Simulation summary

formula & space group & method & result \\
\hline
CsAuBr3 & Pm-3m & DFT-r2SCAN & magnetization M 0.0 μB/atom \\
BeSiO$_{3}$ & Ibca, orthorhombic & G0W0@r2SCAN, before the exciton & theoretical G0W0 band gap without excitonic effects 9.42 eV \\
YbZn$_{2}$Al$_{2}$ & I4/mmm, tetragonal & DFT-r2SCAN & formation energy per atom -0.4 eV/atom \\
TlZn2GaTe4 & Ama2 & DFT-r2SCAN & atomic volume 32 Å³/atom \\